DFT results

Task: estimate the r2SCAN result for hydrogen substituting for oxygen (H_O) in a-InGaZnO₄ at a low density of 5.53 g/cm³ (H attached to both Ga (1.63 Å) and In (1.90 Å), 2.64 Å from the closest O, charge state q = -1) (remark: a learned potential made the glass; this method's wavenumbers just missed their lab check).
Answer: highest harmonic wavenumber of H 1835 cm-1 and Bader charge of H -0.45 e